Simulation summary

According to r2SCAN+SOC, ScAl4Sb5 (space group I-4, tetragonal) has a volume of 31 Å³/atom.
According to r2SCAN, Lu2TaNbSe8 (space group P2, monoclinic) has a mean electron mass of 1.18 m_e.
At the PBEsol+D3(BJ) level, Ga4TeS3 (space group P3m1) shows an energy of formation of -0.6 eV/atom.
At the rVV10 level, AgCN (space group P6mm, hexagonal) (remark: doubtful: it relaxed to a cell whose proportions differ from the given one's by over 8%) shows an energy of formation of 0.4 eV/atom. In experiments on AgCN (trigonal, R3m), the formation enthalpy is 146 kJ/mol (298 K).